monoclinic gadolinium zinc oxide (Gd2ZnO4) (C2/m)
functional: DFT (r2SCAN)
high-frequency edge of the phonon DOS: 726 cm-1
highest long-wavelength LO phonon frequency ωLO: 726 cm-1
centroid of the phonon DOS: 291 cm-1
Debye temperature from the mean phonon frequency: 557 K
largest gap in the vibrational density of states (VDOS): 18 cm-1
zero-point energy: 54.0 meV atom⁻¹